Compound	Symmetry	Case	Method	Result
beta-LiAl	Fd-3m	-1% biaxial strain in the (001) plane	DFT-PBE	(ρλ)_ab 37.26 10⁻¹⁶ Ω m²; c-axis resistivity–mean free path product 28.57 10⁻¹⁶ Ω m²; energy relative to the unstrained structure 0.545 meV per atom; average in-plane stress (σ<sub>xx</sub> + σ<sub>yy</sub>)/2 (tensile > 0) -0.601 GPa
α-Ti	P63/mmc	-	revPBE	(ρλ)_ab 12.41 10⁻¹⁶ Ω m²; c-axis resistivity–mean free path product 9.843 10⁻¹⁶ Ω m²